With r2SCAN meta-GGA, we obtain for a TiRu4Ge3(100) slab in I4/mmm, tetragonal (4.2 Å film) a near-Fermi-level density of states (DOS, window half-width ≈ 0.2 eV) of 0.922 states/eV per atom.
With HSE06 hybrid DFT, we obtain for a Ta3Nb2VC6(010) slab in C2/m, monoclinic (14.0 Å film) a near-Fermi-level density of states (DOS, window half-width ≈ 0.2 eV) of 0.304 states/eV per atom.